{"formula": "rutile TiO2", "case": "(100) film at +2% biaxial strain, space group Pnn2", "xc": "DFT-LDA", "remark": "not checked against measurements", "strain energy E_strain relative to the zero-stress cell [meV per formula unit]": 25.4, "mean of the two in-plane principal stresses (tension taken as positive) [GPa]": 6.6}
{"formula": "H_Si defect 0.6 Å beneath the Co/Si-terminated (100) surface of CoSi", "case": "H sits at the side of the vacancy, whose formation is included", "xc": "BEEF-vdW on rescaled rev-vdW-DF2 geometries", "remark": "the same calculation in rev-vdW-DF2 missed its lab check on pure metals; the clean slab may be magnetic", "substitution energy (H taken from gaseous ½ H2, Si returned to solid Si) [eV]": 2.00}
{"formula": "monoclinic HfO2", "sg": "P21/c", "case": "interstitial O next to interstitial O, charge -1, spin 1/2, about C1 symmetry, nucleus: Hf with 8 O at 2.05 to 2.33 Å, 2.16 Å from the atom with the most spin", "xc": "PBEsol on HSE06 geometries", "remark": "this charge is never the stable one; the isotropic part lacks core polarization", "Hf-177 isotropic HFCC [MHz]": -16.1, "axial part (A∥ − A_iso)/2 of the ¹⁷⁷Hf hyperfine tensor [MHz]": -0.47}
{"formula": "gaseous SF4CF3", "xc": "ωB97M-V//ωB97X-D3(BJ)", "remark": "not checked against measurements", "adiabatic ionization energy (cation is a weakly bound complex of fragments) [eV]": 6.55}
{"formula": "Mo", "sg": "Im-3m, cubic", "case": "F interstitial at the 1/2⟨111⟩ edge dislocation, slip vector 1/2⟨111⟩ on (110), line sense along ⟨112⟩, one defect per 7.7 Å of dislocation length", "xc": "DFT (PBEsol)", "remark": "the same calculation in r2SCAN missed its lab check in other metals", "defect–dislocation interaction energy, with attraction counted as positive [eV]": 2.90}
{"formula": "InGaZnO4", "sg": "P2/m", "case": "S on O's site, Ga and Zn ordered in rows, charge +3, spin 1/2, on the O site with 3 In and 1 Zn at a mean 2.12 Å, about C1 symmetry, nucleus: In with 6 O at 2.14 to 2.23 Å, 4.22 Å from the atom with the most spin", "xc": "HSE06 hybrid DFT", "remark": "this charge is never the stable one; the isotropic part lacks core polarization", "A(¹¹⁵In) principal value (smallest in magnitude) [MHz]": -6.52, "¹¹⁵In A-tensor principal component (middle in magnitude) [MHz]": -7.84, "largest-magnitude principal value of the ¹¹⁵In hyperfine tensor [MHz]": 16.0}
{"formula": "gas-phase ion-pair formation e⁻ + TiMeF3 → TiMeF2⁺ + F⁻ + e⁻", "xc": "PBE0-D3(BJ)//ωB97X-D3(BJ)", "remark": "not checked against measurements", "thermochemical threshold at 0 K [eV]": 11.01}
{"formula": "clean Si(001)-2×1", "case": "reaction PH3(g) → PH2* + H* (dissociative adsorption) at neighbouring atoms of two dimers in one row (bare Si and bare Si), 2.36 nm² cell", "xc": "RPBE//r2SCAN+rVV10", "remark": "r2SCAN+rVV10 missed its lab check on barriers; the path was followed in a higher electronic state", "forward reaction barrier from the adsorbed state [eV]": 0.41, "TS energy vs. separated reactants [eV]": -0.30, "activation energy for the back reaction [eV]": 1.16}